Simulation summary

DFT (LDA) run on WSeTe, nanosheet (remark: doubtful) finished: conduction band minimum below the vacuum level = 3.80 eV
DFT-PBEsol run on molybdenum selenide MoSe2, nanosheet finished: conduction band minimum below the vacuum level = 3.78 eV